DFT results

At the rev-vdW-DF2 level, H2CdF4 in C2/m shows an avg. NN distance at the Cd site (2 neighbors) of 2.349 Å.